Calculated properties

According to r2SCAN, an O atom (bonded to 1 In, 1 Ga and 1 Zn; 3.04 Å from the defect) at an O vacancy holding two H (charge 0; as two H on metals; the missing O was bonded to 2 In and 1 Zn; nearest metals In at 2.1 Å, In at 2.5 Å, Zn at 2.5 Å, Zn at 2.6 Å and Zn at 3.7 Å) in a-InGaZnO4 (low density, 4.75 g/cc) (remark: such values missed their lab check; a learned potential made the glass) has a ¹⁷O quadrupole coupling constant (C_Q) of 5.65 MHz and an electric-field-gradient (EFG) asymmetry η of 0.17.